{"compound": "LaCrS3", "space_group": "Pnma", "method": "optB88-vdW", "largest local magnetic moment (spin contribution) [μ_B]": 3.013}
{"compound": "CaV2O5", "space_group": "Pmmn", "method": "DFT (r2SCAN)", "largest local magnetic moment (spin contribution) [μ_B]": 0.768}
{"compound": "TaNbV2O6", "space_group": "R3", "system": "W on the Ta site, site fraction 1/4", "method": "DFT-PBEsol", "largest local magnetic moment (spin contribution) [μ_B]": 1.661}
{"compound": "NiTaO4", "space_group": "I41md", "system": "(100) surface, 9.8 Å film", "method": "DFT-PBEsol", "remark": "doubtful: two programs disagree under PBEsol", "largest local magnetic moment (spin contribution) [μ_B]": 1.279}
{"compound": "half-Heusler TbPtSb", "method": "HISS", "largest local magnetic moment (spin contribution) [μ_B]": 6.028}
{"compound": "ScInCrF6(100) slab", "space_group": "C2", "system": "8.7 Å thick", "method": "DFT-PBEsol", "largest local magnetic moment (spin contribution) [μ_B]": 3.104}
{"compound": "Mg12PSe11", "space_group": "R3m", "method": "DFT (LDA)", "largest local magnetic moment (spin contribution) [μ_B]": 0.215}
{"compound": "RbMnVCl6(11-20) slab", "space_group": "P312", "system": "9.5 Å thick", "method": "DFT (r2SCAN)", "largest local magnetic moment (spin contribution) [μ_B]": 4.568}
{"compound": "Ca2MnSnSe4", "space_group": "P2/m", "method": "DFT-PBEsol", "largest local magnetic moment (spin contribution) [μ_B]": 4.459}
{"compound": "FrCrSe2", "system": "film, in (11-20) orientation,, ca. 8 Å thick, in the ordered crystal's own setting", "method": "hybrid DFT (HSE06)", "largest local magnetic moment (spin contribution) [μ_B]": 3.249}
{"compound": "LiIrF6(10-10) slab", "space_group": "R-3", "system": "4.5 Å thick", "method": "HISS", "largest local magnetic moment (spin contribution) [μ_B]": 1.156}
{"compound": "MgSc2MnO6", "space_group": "R-3", "method": "DFT (LDA)", "largest local magnetic moment (spin contribution) [μ_B]": 2.866}
{"compound": "MnBiS2Br", "space_group": "C2/m", "method": "revTPSS", "remark": "not the ground state", "largest local magnetic moment (spin contribution) [μ_B]": 4.374}
{"compound": "inverse Heusler Fe2CoSi", "space_group": "F-43m", "system": "(110) surface, 7.8 Å film", "method": "HISS", "largest local magnetic moment (spin contribution) [μ_B]": 3.215}
{"compound": "Li2CrF6", "space_group": "P4_2/mnm", "method": "DFT (r2SCAN)", "largest local magnetic moment (spin contribution) [μ_B]": 1.728}
{"compound": "monoclinic nickel tungsten oxide(110) slab", "system": "10.6 Å thick", "method": "DFT (r2SCAN)", "remark": "not the ground state", "largest local magnetic moment (spin contribution) [μ_B]": 1.666}